Calculated properties

When HfCuKTe2S (Cmcm, #63) is calculated with r2SCAN+rVV10, the V/N is 25 Å^3/atom.

We ran r2SCAN+rVV10 on ZnLi2Se2 (Pmn21, #31) and found that its V/N is 20 Å^3/atom.

We ran r2SCAN+rVV10 on MgK2S2 (Ibam, #72) and found that its V/N is 27 Å^3/atom.

When NiCoMnGe (P21/m, #11) is calculated with DFT (r2SCAN), the V/N is 12 Å^3/atom.